{"compound": "gallium metaphosphate", "space_group": "P21/c, #14", "method": "r2SCAN meta-GGA", "O 2p orbital occupancy per atom": 5.0, "centroid of the occupied O 2p PDOS (E_VBM = 0) [eV]": -2.72}
{"compound": "La2NiPt3Sb4", "space_group": "P-4m2, #115", "method": "HSE06 hybrid DFT", "calculated energy band gap [eV]": 0.0}
{"compound": "Cr(BF4)Cl", "space_group": "C2/m", "method": "r²SCAN+U+rVV10", "magnetic moment per atom [Bohr magnetons per atom]": 0.0}
{"compound": "Ca3Pt8Bi", "space_group": "R3m, #160", "method": "r2SCAN meta-GGA", "average net Bader charge per Ca atom [e]": 1.43, "average net Bader charge per Pt atom [e]": -0.61, "average net Bader charge per Bi atom [e]": 0.58}
{"compound": "MgAg12In6", "space_group": "R-3, #148", "method": "r2SCAN meta-GGA", "absolute value of the nuclear quadrupole coupling constant of indium [MHz]": 156, "highest pure quadrupole resonance frequency of indium [MHz]": 25.7}
{"compound": "MgCdSe2", "space_group": "Pmn21", "method": "r²SCAN+rVV10", "energy above the convex hull [meV atom⁻¹]": 80, "E_coh per atom [eV atom⁻¹]": 3.16, "crystal density [g cm⁻³]": 4.87}
{"compound": "Ba2CuPtO6", "space_group": "P-3m1", "method": "r2SCAN meta-GGA", "elastic tensor component C11 [GPa]": 148, "elastic tensor component C12 [GPa]": 59.4, "elastic tensor component C13 [GPa]": 38.4, "elastic tensor component C33 [GPa]": 218, "elastic tensor component C44 [GPa]": -6.7, "elastic tensor component C14 [GPa]": 4.1}
{"compound": "RbNaUBr6", "space_group": "P-31c, #163", "method": "r²SCAN+U", "effective mass of electrons [m_0]": 36.00}
{"compound": "CoRhIr", "space_group": "Imm2, #44", "method": "r2SCAN meta-GGA", "Re εr at 633 nm wavelength": -18, "imaginary part of the relative permittivity at 633 nm": 42}
{"compound": "SrPtP2", "space_group": "P2/m, #10", "method": "r2SCAN meta-GGA", "bandwidth of hyperbolic dispersion [eV]": 0.00, "average interband ε₂ between 800 and 2500 nm": 4.8}
{"compound": "Cu2HgGeTe3S", "space_group": "Cm, #8", "method": "HSE06 + SOC", "effective mass of electrons [m_0]": 0.19}
{"compound": "TaFeIrGa", "space_group": "F-43m, #216", "method": "r2SCAN meta-GGA", "ratio of absorption cross-section to particle volume for a small sphere suspended in water at wavelengths of 400 to 700 nm [μm²/μm³]": 7.9, "ratio of absorption cross-section to particle volume for a small sphere suspended in water at wavelengths of 700 to 1350 nm [μm²/μm³]": 4.5}
{"compound": "BiGaHfO5", "space_group": "C2/c, #15", "method": "r²SCAN shifted to the HSE06 gap", "refractive index at 589 nm at 23° to the c axis": 2.19, "refractive index at 589 nm for light polarized along b": 2.26, "index of refraction at 47° to the a-axis for a wavelength of 589 nm": 2.27}
{"compound": "K2CeSnTe4", "space_group": "P2/m", "method": "r²SCAN+rVV10", "absolute value of the spin moment μS at the Ce site (SOC included) [μ_B]": 0.74, "total spin magnetization with SOC [μB per formula unit]": 0.47}
{"compound": "CuGa5S8", "space_group": "C2", "method": "r²SCAN shifted to the HSE06 gap", "refractive index at 589 nm at 9° to the c axis": 2.55, "refractive index at 589 nm for light polarized along b": 2.55, "refractive index nearly perpendicular to (100) at a wavelength of 589 nm": 2.59}
{"compound": "CuMnCl5", "space_group": "C2/c, #15", "method": "r²SCAN+U+rVV10", "energy above the convex hull [meV atom⁻¹]": 60, "crystal density [g cm⁻³]": 3.10}